DFT results

* BaSr3Ca2O6 (C2/m): DFT-PBEsol (remark: doubtful) hole mass (harmonic mean over directions) 0.817 m_e
* CsAu3Se2 (No. 164), constrained to the CsAu3Te2 lattice: DFT-HSE06 (remark: doubtful: two programs disagree under PBEsol) calculated band gap 3.5 eV
* ZnSnPAs (No. 160): DFT-r2SCAN (remark: doubtful: the gap is so narrow that the bands may be inverted) mean electron effective mass 0.05 electron masses
* SnSi11 (No. 115): GFN1-xTB (tight binding) bulk modulus 82 GPa
* SrCaTe2 (No. 166): DFT-r2SCAN volume 35 Å³ per atom
* Zn5S4Te (P3m1), -3% uniaxial strain along [1-100]: DFT-HSE06 mean transverse strain 0.854 %
* half-Heusler TaIrGe: PET-MAD-S 1.6 (machine-learned potential) volume 18 Å³ per atom
* Cs3O4F (I4/mmm): DFT-r2SCAN density 4.130 g/cm³, mean distance to the nearest neighbour 2.124 Å, lattice constant a 4.326 Å, lattice constant c 20.70 Å, mean distance from the Cs site to its first shell of neighbours 3.101 Å
* LiScAgGa (No. 119): MACE-MPA-0 (machine-learned potential) volume 17 Å³ per atom
* HfTaPt10 (No. 12), -2% (001) biaxial strain: DFT-PBEsol (remark: doubtful) energy relative to the unstrained cell 13.19 meV/atom
* Mo2O3 (R-3c), +1.5% uniaxial strain along [11-20]: r2SCAN+SOC density of states within about 0.2 eV of the Fermi level 0.142 states/eV per atom, energy relative to the unstrained cell 2.231 meV/atom, uniaxial stress, positive in tension 4.539 GPa
* LaY3O6 (No. 146): DFT (LDA) calculated band gap 4.1 eV
* K2TlTaSe4 (No. 121), -3.6% (001) biaxial strain: ωB97X calculated smallest direct gap 7.302 eV
* Zn4SnTe5 (No. 139): DFT-r2SCAN density of states within about 0.2 eV of the Fermi level 0.249 states/eV per atom
* YSnSb2 (No. 123): vdW-DF2 (remark: doubtful: the cell and its end members may not have kept one structure) energy of mixing from SnSb and YSb in the Fm-3m structure 79.11 meV/atom
* LaAuGa2 (No. 166), -3% (0001) biaxial strain: DFT-PBEsol volume 21 Å³ per atom
* Li2CaCd2Te4 (No. 12): DFT-PBEsol volume 29 Å³ per atom
* NaAgNb6O16 (C2): MACE-MPA-0+D3(BJ) (machine-learned potential) transverse speed of sound in a polycrystal 3.091 km/s, elastic Debye temperature 441.1 K
* HfScB4 (No. 191), superlattice with 1/1 periodicity: DFT-r2SCAN volume 10 Å³ per atom
* ScSn3C3N (No. 6): DFT-PBEsol mean electron effective mass 0.20 electron masses
* TaWNb8 (No. 2): DFT-r2SCAN bulk modulus 188 GPa
* AlYPd2 (No. 123): DFT-HSE06 (remark: doubtful) density of states within about 0.2 eV of the Fermi level 0.369 states/eV per atom, mean Fermi velocity 7.118 10⁵ m/s
* Pb3ZnSe4 (No. 38): optB86b-vdW (remark: doubtful: it includes the strain energy of another functional's geometry) formation energy -0.5 eV per atom
* Sr2Ca2Bi2S (No. 139), -4.5% [001] uniaxial strain: PET-MAD-S 1.6 (machine-learned potential) (remark: without LO-TO splitting) highest zone-center phonon frequency 369 cm⁻¹
* Mg2Si2P3Bi (No. 5): DFT-r2SCAN density 3.629 g/cm³, mean distance to the nearest neighbour 2.374 Å, lattice constant a 11.97 Å, lattice constant b 5.852 Å, lattice constant c 6.018 Å, β of the conventional cell 118.0 °
* KLaSe2 (No. 194): DFT-r2SCAN formation energy -2.1 eV per atom
* PbGe3Si (No. 44): DFT-PBEsol (remark: without LO-TO splitting) highest zone-center phonon frequency 417 cm⁻¹
* Ti4In2CO (No. 164): HISS density of states within about 0.2 eV of the Fermi level 0.305 states/eV per atom
* Au3AgZn4 (R-3m), +3.38% shear strain between [0001] and [11-20]: DFT-PBEsol (remark: without LO-TO splitting) highest zone-center phonon frequency 167 cm⁻¹
* KLiGeF6 (No. 149): DFT-HSE06 calculated smallest direct gap 8.919 eV
* SrMgS2 (No. 123): DFT-HSE06 formation energy -1.8 eV per atom
* SrAg2GaS4 (No. 121): MACE-MPA-0 (machine-learned potential) volume 22 Å³ per atom